DFT (PBE) predicts that a neutral vacant Zn site (Va_Zn) in ordered Mg0.5Zn0.5Se (space group P3m1) (36-atom cell) has a calculated widest gap in the density of states around EF of 1.509 eV and a calculated energy separation between the highest filled and lowest empty states of 0.000 eV.

r2SCAN meta-GGA predicts that rutile cobaltous fluoride (under -1.6% of biaxial strain in the (001) plane) has a calculated widest gap in the density of states around EF of 1.567 eV and a calculated energy separation between the highest filled and lowest empty states of 1.567 eV.

r2SCAN meta-GGA predicts that ordered In0.5Ga0.375Al0.125N (space group Cm) has a calculated widest gap in the density of states around EF of 0.936 eV and a calculated energy separation between the highest filled and lowest empty states of 0.936 eV.

PBE+D3(BJ) gives vanadium incorporated on the W sublattice in ordered W0.5Mo0.5S1.5Se0.5 (space group P3m1) (1 in 4) a calculated widest gap in the density of states around EF of 0.548 eV and a calculated energy separation between the highest filled and lowest empty states of 0.000 eV.

DFT (PBE) predicts that ordered PbSe0.2Te0.8 (space group Fmmm) has a calculated widest gap in the density of states around EF of 0.572 eV and a calculated energy separation between the highest filled and lowest empty states of 0.572 eV.

When undoped ZnS (4H, P63mc) is measured, the band gap is 3.85 eV. RPBE gives In substituting for Zn (site 2 of 2) in 4H-ZnS (space group P63mc) (25% In) (remark: doubtful: the moment doesn't fit the electron count, so bands are partly filled on this k-mesh) a calculated widest gap in the density of states around EF of 0.502 eV and a calculated energy separation between the highest filled and lowest empty states of 0.000 eV.

r2SCAN+D3(BJ) gives Al incorporated on the Cd sublattice (Al_Cd) (next to 4 Se) in ordered CdSe0.75Te0.25 (space group Pmm2) (25% Al) (remark: doubtful: the cells may be in different spin or electronic states, so their differences needn't come from the stated change) a calculated widest gap in the density of states around EF of 0.668 eV.

DFT (PBE) gives K4CdP2 (space group R-3m) a calculated widest gap in the density of states around EF of 0.876 eV and a calculated energy separation between the highest filled and lowest empty states of 0.876 eV.

HSE06@PBE predicts that a neutral interstitial O atom (O_i) in B3NP2 (space group Imm2) (30-atom cell) has a calculated widest gap in the density of states around EF of 1.456 eV and a calculated energy separation between the highest filled and lowest empty states of 1.456 eV.

BLYP predicts that a neutral S-on-C antisite (S_C) in B2CS (space group R3m) (28-atom cell) has a calculated widest gap in the density of states around EF of 1.325 eV and a calculated energy separation between the highest filled and lowest empty states of 0.000 eV.

HSE06@PBE gives a neutral vacant Se site (Va_Se) (site 2 of 2) in ordered ZnS0.5Se0.5 (space group R3m) (32-atom cell) a calculated widest gap in the density of states around EF of 2.104 eV and a calculated energy separation between the highest filled and lowest empty states of 2.104 eV.

AM05 gives C incorporated on the N sublattice (C_N) (next to 1 Hf and 3 Si) in Hf3Si3N8 (space group R-3m) (1 in 16) (remark: doubtful: the moment doesn't fit the electron count, so bands are partly filled on this k-mesh) a calculated widest gap in the density of states around EF of 1.015 eV and a calculated energy separation between the highest filled and lowest empty states of 0.000 eV.

HSE06@PBE predicts that ordered PbS0.5Se0.25Te0.25 (space group P-1) has a calculated widest gap in the density of states around EF of 0.758 eV and a calculated energy separation between the highest filled and lowest empty states of 0.758 eV.

HSE06@PBE gives CdZnTe2 (space group R3m) a calculated widest gap in the density of states around EF of 1.322 eV and a calculated energy separation between the highest filled and lowest empty states of 1.322 eV.

In the lab, undoped SiC (6H, P63mc) shows a band gap of 3.02 eV. DFT (PBE) predicts that In incorporated on the Si sublattice (In_Si) in carborundum (SiC) (space group I-4m2) (under +0.5% of biaxial strain in the (001) plane, 1 in 16) has a calculated widest gap in the density of states around EF of 1.292 eV and a calculated energy separation between the highest filled and lowest empty states of 0.000 eV.

Experimentally, undoped CdAl2S4 (tetragonal, I-4) has a band gap of 4.2 eV (approximate). HSE06 hybrid DFT predicts that a neutral vacant Cd site (Va_Cd) in spinel cadmium aluminum sulfide (28-atom cell) (remark: doubtful: the moment doesn't fit the electron count, so bands are partly filled on this k-mesh) has a calculated widest gap in the density of states around EF of 2.815 eV, a calculated energy separation between the highest filled and lowest empty states of 0.000 eV, a M_tot per cell of 1.001 Bohr magnetons and a maximum spin magnetic moment on a single atom of 0.180 Bohr magnetons.